formula, symmetry, system, functional, result
YPb₂SbO₆, C2/m, sheared by +1.5% between the [001] and [010] axes, PBEsol, computed min. direct gap 2.335 eV
Ag₂CdSiS₂Te₂, Fmm2, -, PBEsol, "polycrystalline shear modulus in the Voigt-Reuss-Hill approximation 15.18 GPa; E_VRH 41.66 GPa; ω_max(Γ) of the simulation cell 443.0 cm⁻¹; Hill-averaged Poisson ratio 0.373; longitudinal acoustic velocity (polycrystalline average) 3.706 km/s; speed of sound (shear waves, polycrystal) 1.670 km/s"